| Formula | Symmetry | System | Theory | Remark | Result |
|---|---|---|---|---|---|
| RbCrSe2 | R3m, #160 | - | LDA | - | net magnetization 0.75 μB/atom |
| BaZrWN4 | P21/m | - | PBEsol | - | effective mass of electrons 0.89 mₑ |
| InSbSe3 | - | neutral antisite Sb on the In sublattice (Sb_In) in a sheet, supercell of 35 atoms | r2SCAN+D4 | doubtful | E_vac − E_CBM 4.36 eV |
| Hf3ZrTiSe9Cl | - | nanosheet, near configuration | PBEsol | - | electronic DOS in a window of about ±0.4 eV centered on the Fermi energy 0.357 states/eV per atom |